crystal	functional	remark	result
amorphous As30Si16Sb11Se43	r2SCAN+D3	a learned potential made the glass	per-atom formation energy -0.145 eV/atom
a-Si–Al–P–O (28.2 at.% Si, 3.4 at.% Al, 2 at.% P and 66.4 at.% O)	DFT-r2SCAN	a learned potential made the glass	low-frequency dielectric constant 3.98
amorphous Al37Ta35Hf28 oxide	r2SCAN+rVV10	a learned potential made the glass	mass density 6.882 g/cm^3; modulus of elasticity 116 GPa; average coordination number of the cations 5.44; average distance between bonded atoms 1.964 Å; energy of formation ΔE$_f$ -3.27 eV/atom
a-AsSe (atomic ratio As:Se = 5:95)	DFT-r2SCAN	a learned potential made the glass	low-frequency dielectric constant 7.95
a-Si–Al–Zr–O–N (20.9 at.% Si, 9.3 at.% Al, 7.1 at.% Zr, 47.6 at.% O and 15 at.% N)	r2SCAN+rVV10	a learned potential made the glass	mass density 3.353 g/cm^3; modulus of elasticity 124 GPa; average coordination number of the cations 4.41; average distance between bonded atoms 1.814 Å; energy of formation ΔE$_f$ -2.62 eV/atom
a-Si–Nb–Ta–Pb–O (10.4 at.% Si, 10.1 at.% Nb, 8.6 at.% Ta, 1.5 at.% Pb and 69.3 at.% O)	r2SCAN with HSE06's shift	a learned potential made the glass	calculated Tauc band gap 4.53 eV; refractive index (633 nm) 1.899
a-Si–Zr–O–N (33.6 at.% Si, 5.5 at.% Zr, 26.8 at.% O and 34.1 at.% N)	r2SCAN+rVV10	a learned potential made the glass	mass density 3.175 g/cm^3; modulus of elasticity 158 GPa; average coordination number of the cations 4.19; average distance between bonded atoms 1.779 Å; energy of formation ΔE$_f$ -1.90 eV/atom
a-Zn–Sn–Ga–Hf–O (18.3 at.% Zn, 10.2 at.% Sn, 7.3 at.% Ga, 4.9 at.% Hf and 59.3 at.% O)	r2SCAN with HSE06's shift	a learned potential made the glass	refractive index (633 nm) 2.002
a-Hf–Al–O–N (33.7 at.% Hf, 3.7 at.% Al, 41.9 at.% O and 20.7 at.% N)	r2SCAN with HSE06's shift	a learned potential made the glass	calculated Tauc band gap 3.76 eV; refractive index (633 nm) 2.310
a-Si–Y–Al–O (18.2 at.% Si, 11.6 at.% Y, 6.5 at.% Al and 63.6 at.% O)	r2SCAN+rVV10	a learned potential made the glass	mass density 3.470 g/cm^3; modulus of elasticity 95.2 GPa; average coordination number of the cations 4.94; average distance between bonded atoms 1.957 Å; energy of formation ΔE$_f$ -3.30 eV/atom
a-La–Al–Hf–Sc–O (16.8 at.% La, 9.6 at.% Al, 8.8 at.% Hf, 3.1 at.% Sc and 61.8 at.% O)	r2SCAN with HSE06's shift	a learned potential made the glass	calculated Tauc band gap 5.62 eV; refractive index (633 nm) 1.973
a-Si–Sr–Y–O–N (24.2 at.% Si, 11.7 at.% Sr, 5.8 at.% Y, 37.3 at.% O and 21 at.% N)	DFT-r2SCAN	a learned potential made the glass	per-atom formation energy -2.464 eV/atom